Task: estimate the PET-OMat-S (machine-learned potential) result for Ba₄MgZnAs₄ in I222 (-0.75% biaxial strain in the (001) plane).
Answer: volume per atom 31.8 A^3/atom